## orthorhombic Ba₂WO₅(100) surface in Pnma
r2SCAN results
surface energy: 0.6 J/m2

## aluminum antimonide
r²SCAN+rVV10 results
lattice thermal conductivity along the a axis at 300 K from the Boltzmann transport equation with r2SCAN: 56.30 W/(m·K)
component of the lattice thermal conductivity tensor along b at 300 K (DFT-r2SCAN, BTE): 56.30 W/(m·K)
lattice thermal conductivity κ_L in the c direction at 300 K from the phonon BTE with the r2SCAN functional: 56.30 W/(m·K)
MFP below which phonons contribute 50% of κ_lat at 300 K (r²SCAN, BTE): 322.8 nm
mean κ_lat at 300 K with no phonon–isotope scattering (r2SCAN phonon BTE): 58.70 W/(m·K)
four-phonon scattering fraction for heat-carrying modes at 300 K from the Boltzmann transport equation with r2SCAN: 21.0 %
experiment: thermal conductivity = 0.57 W/(cm K) (300 K, lattice part), thermal conductivity = 0.56 W/(cm K) (zincblende, 300 K)

## Mn5Si3-type Zr5Si3 in P63/mcm, (10-12) surface
r2SCAN results
surface energy: 1.9 J/m2

## monoclinic Sn₅Se₇ in C2/m
HSE06+D3 results
remark: without scattering by electrons
lattice contribution to the a-axis thermal conductivity at 300 K (HSE06 + BTE): 0.75 W/(m·K)
lattice thermal conductivity along the b axis at 300 K from the Boltzmann transport equation with HSE06: 1.76 W/(m·K)
phonon thermal conductivity along c at 300 K from Boltzmann transport calculations with the HSE06 hybrid functional: 0.63 W/(m·K)
lattice contribution to the thermal conductivity at 300 K, maximum over all directions (Boltzmann transport, HSE06): 1.76 W/(m·K)
κ_L,avg (300 K, isotopically pure, BTE, HSE06): 1.05 W/(m·K)

## orthorhombic SrGa₂Te₄(010) surface in Cccm
r²SCAN+rVV10 results
surface energy: 0.5 J/m2

## Cu5S4 in I-42m
r2SCAN results
enthalpy of formation: -0.3 eV per atom

## Mn2FeCr3O8 in R-3m, (01-12) surface
r²SCAN+U results
remark: may be polar
surface energy: 1.6 J/m2

## tetragonal Sr₂PdO₄ in I4/mmm
Meep, on r²SCAN results
wire-grid PER at 248 nm: 13.6 dB
wire-grid polarizer transmittance at 248 nm: 45 %

## rhombohedral ScHf₂NbCo₈(101̄1) surface in R3m
r2SCAN results
surface energy: 2.4 J/m2

## A15 trimolybdenum silicide(310) surface
r2SCAN results
workfunction: 4.3 eV

## tetragonal CaCu₂Si₂(112) surface in I4/mmm
r2SCAN results
surface energy: 1.2 J/m2

## triclinic ZnHPO₄·H₂O in P1
BSE on r²SCAN results
O K-edge XLD: 1.88 Mb
BSE depth of the lowest-energy O K-edge XAS peak below the CBM: -1.1 eV